Calculations on Ta2Ru [Fmmm] with MACE-MPA-0 (machine-learned potential) yield a stiffness matrix element C44 of 97.32 GPa, a ν (Hill average) of 0.369, a polycrystalline longitudinal sound velocity of 4.954 km s⁻¹, a polycrystalline transverse sound velocity of 2.254 km s⁻¹ and a Debye temperature derived from elastic moduli of 296.6 K.
Calculations on AlGaInAs₃ [P3m1] with GGA-PBEsol yield a stiffness matrix element C44 of 30.16 GPa, a ν (Hill average) of 0.277, an empirically estimated Vickers hardness of 5.199 GPa, a polycrystalline longitudinal sound velocity of 4.768 km s⁻¹, a polycrystalline transverse sound velocity of 2.650 km s⁻¹ and a Debye temperature derived from elastic moduli of 302.0 K.
With PBEsol+D3, we obtain for BiSrO₃ [R-3] a stiffness matrix element C44 of 33.51 GPa, a ν (Hill average) of 0.327, a polycrystalline longitudinal sound velocity of 4.598 km s⁻¹, a polycrystalline transverse sound velocity of 2.332 km s⁻¹ and a Debye temperature derived from elastic moduli of 309.4 K.
Calculations on ZrSc₂YSb₂ [I4mm] with MACE-MPA-0 (machine-learned potential) yield a stiffness matrix element C44 of 34.82 GPa, a ν (Hill average) of 0.279, a polycrystalline longitudinal sound velocity of 4.610 km s⁻¹, a polycrystalline transverse sound velocity of 2.552 km s⁻¹ and a Debye temperature derived from elastic moduli of 292.7 K.